Calculated properties

1. wurtzite aluminium nitride (space group #186), Mo incorporated on the Al sublattice (Mo_Al), charge -1, spin 2, about C1 symmetry, nucleus: Al with 4 N at 1.82 to 1.91 Å, 3.11 Å from the atom with the most spin: HSE06 (remark: the isotropic part lacks core polarization) principal ²⁷Al hyperfine coupling of smallest magnitude 4.87 MHz, intermediate-magnitude principal component of A(²⁷Al) 6.19 MHz, largest-magnitude principal component of A(²⁷Al) 7.01 MHz
2. alpha-aluminum(III) oxide, Ga–La complex (Ga_Al–La_Al), charge +1, spin 1/2, about C1 symmetry, nucleus: Al with 6 O at 1.85 to 1.98 Å, 1.87 Å from the atom with the most spin: HSE06 (remark: the isotropic part lacks core polarization) principal ²⁷Al hyperfine coupling of smallest magnitude -12.2 MHz, intermediate-magnitude principal component of A(²⁷Al) -14.3 MHz, largest-magnitude principal component of A(²⁷Al) -14.9 MHz
3. bixbyite diindium trioxide, Al–Mo complex (Al_In–Mo_In), charge +2, spin 1/2, on the In site with 6 O at a mean 2.18 Å and the In site with 6 O at a mean 2.19 Å, about C1 symmetry, nucleus: Al with 5 O at 1.83 to 1.97 Å, part of the defect, 3.53 Å from the atom with the most spin: HSE06 (remark: rough, as it's sensitive to the k-mesh; the isotropic part lacks core polarization) principal ²⁷Al hyperfine coupling of smallest magnitude 3.29 MHz, intermediate-magnitude principal component of A(²⁷Al) 3.35 MHz, largest-magnitude principal component of A(²⁷Al) 4.99 MHz
4. rutile tin(IV) oxide, Al–F complex (Al_Sn–F_O), charge +1, spin 1/2, about Cs symmetry, nucleus: Al with 5 O at 1.85 to 2.04 Å, part of the defect, 2.04 Å from the atom with the most spin: HSE06 (remark: the isotropic part lacks core polarization) principal ²⁷Al hyperfine coupling of smallest magnitude -14.8 MHz, intermediate-magnitude principal component of A(²⁷Al) -17.6 MHz, largest-magnitude principal component of A(²⁷Al) -17.9 MHz